DFT results

Calculations on Cu4Zn3Ga (space group P4/mmm, No. 123) with r2SCAN yield a C_abs/V of a small sphere in water (400–700 nm) of 19 μm²/μm³ and a C_abs/V of a small sphere in water (700–1350 nm) of 1.5 μm²/μm³.

Calculations on Rb2PoTe3O12 (space group R-3m, No. 166) with r2SCAN shifted to the HSE06 gap yield a refractive index for 589 nm light polarised normal to the c axis of 2.02 and a RI at 589 nm (along c) of 2.07.

With r2SCAN, we obtain for SrAgAlF6 (space group P-31c, No. 163) a formation energy per atom of -3.3 eV atom⁻¹.

With HSE06, we obtain for Rb2PaNp3O12 (space group P1) a calculated bandgap energy of 3.1 eV.

Calculations on Na3DyBi2Se6 (space group C2/m, No. 12) with r2SCAN+rVV10 (remark: 4f levels left out) yield a formation energy relative to the convex hull of 3 meV atom⁻¹, a mass per unit volume of 5.99 g/cm³ and an E_form (SOC) of -1.189 eV atom⁻¹.

Calculations on Zr2TiAu (space group P42/mmc) with r2SCAN yield a V_zz(Zr) of 15.4 ×10²¹ V/m², a η_Q(Zr) of 0.00, an absolute value of eQV_zz/h at the zirconium nucleus of 65.6 MHz, a highest NQR transition frequency for Zr of 19.7 MHz, a V_zz(Ti) of 0.23 ×10²¹ V/m² and a η_Q(Ti) of 0.00.

Calculations on WNi9Si2 (space group P4/mmm, No. 123) with r2SCAN yield a C_abs/V of a small sphere in water (400–700 nm) of 12 μm²/μm³ and a C_abs/V of a small sphere in water (700–1350 nm) of 2.8 μm²/μm³.

With r2SCAN, we obtain for CoIr4 (space group I4/m, No. 87) a modulus of rigidity of 199 GPa, a Young's modulus (Y) of 498 GPa, a negative ratio of transverse to axial strain of 0.25, a mass per unit volume of 20.1 g/cm³, a bulk modulus of 332 GPa and a universal anisotropy index A^U of 0.31.

Calculations on C13H17NO3 (space group Cc, No. 9) with r2SCAN+rVV10 shifted to the HSE06 gap yield an absorption threshold for vertical transitions at α = 1 μm⁻¹ of 5.21 eV, a calculated blueshift of the absorption onset from the bandgap of 0.04 eV, an absorption threshold for vertical transitions at α = 10 μm⁻¹ of 5.66 eV, an optical absorption coefficient for vertical transitions at a wavelength of 589 nm of 0.00 per μm and an ideal solar cell efficiency for a 0.5 μm thick absorber with direct absorption only of 0.0 %.

With r2SCAN, we obtain for TiTaFe2 (space group Fm-3m) a density of electronic states at ε_F of 0.51 per eV per atom.

Calculations on Nd2NCl2F (space group Ibam, No. 72) with r2SCAN yield a mean atomic volume of 19 Å³ per atom.

Calculations on La3RuAu2 (space group Cmmm) with r2SCAN yield an elastic stiffness C11 of 87.8 GPa, an elastic stiffness C12 of 69.0 GPa, an elastic stiffness C13 of 57.7 GPa, an elastic stiffness C22 of 94.0 GPa, an elastic stiffness C23 of 59.7 GPa and an elastic stiffness C33 of 106 GPa.

Calculations on double perovskite LiPr2RuO6 with r2SCAN yield a hole effective mass at 13° from the c* axis of 2.6 m_e, a m*_h,b of 3.8 m_e and an effective hole mass along a direction 13° from the a axis of 5.0 m_e.

Calculations on Y5Cu (space group P4/mmm, No. 123) with r2SCAN yield a calculated bandgap energy of 0.0 eV.

Calculations on AuV2S4 (space group Imm2, No. 44) with r2SCAN yield a formation energy relative to the convex hull of 27 meV atom⁻¹, a cohesive energy per atom of 4.41 eV atom⁻¹, a mass per unit volume of 5.23 g/cm³ and an E_form (SOC) of -0.894 eV atom⁻¹.

With r2SCAN, we obtain for Y5IrIn2 (space group Pnma, No. 62) a mean Y Bader volume of 18.9 Å³, a mean Ir Bader volume of 40.1 Å³ and a mean In Bader volume of 41.9 Å³.

With r2SCAN, we obtain for La4B4Cl5 (space group C2/m, No. 12) a wavelength of the reflectance dip of 420 nm and a reflectivity at the dip of 17 %.

Calculations on CaAgZnGa2 (space group I-4m2, No. 119) with r2SCAN yield an ε″ (interband, 0.5 eV) of 38, an ε″ (interband, 0.75 eV) of 22, an ε″ (interband, 1 eV) of 17, an ε″ (interband, 1.25 eV) of 13, an ε″ (interband, 1.5 eV) of 11 and an ε″ (interband, 2 eV) of 12.

Calculations on Fr4HgBi2 (space group R-3m, No. 166) with r2SCAN+rVV10 yield a mean net atomic charge of Fr from Bader analysis of 0.67 e, a mean net atomic charge of Hg from Bader analysis of -0.47 e and a mean net atomic charge of Bi from Bader analysis of -1.10 e.

Calculations on Fr2Pd3Po4 (space group Fmmm, No. 69) with r2SCAN+rVV10 yield a mean atomic volume of 35 Å³ per atom.

Calculations on Sc4Ru5Sn (space group P4/mmm, No. 123) with r2SCAN yield an unscreened Drude plasma energy of 5.76 eV, a minimum unscreened plasma energy over polarizations of 4.03 eV, a first (lowest) plasmon energy of 11.63 eV, a solar absorptivity of the opaque material of 44 %, a VLT (10 nm film) of 32 % and a spectral extent of optical hyperbolicity of 0.00 eV.

Calculations on VCr3Mn2 (space group Cm, No. 8) with r2SCAN yield an elastic stiffness C11 of 162 GPa, an elastic stiffness C12 of 44.8 GPa, an elastic stiffness C13 of 45.1 GPa, an elastic stiffness C22 of 190 GPa, an elastic stiffness C23 of 16.2 GPa and an elastic stiffness C33 of 192 GPa.

With r2SCAN, we obtain for Sr4CdTl3 (space group I4/mmm) a formation energy per atom of -0.5 eV atom⁻¹.

With r2SCAN, we obtain for Li3Rh2PuS6 (space group C2/m, No. 12) a magnitude of the Pu spin magnetic moment with spin-orbit coupling of 4.33 μ_B.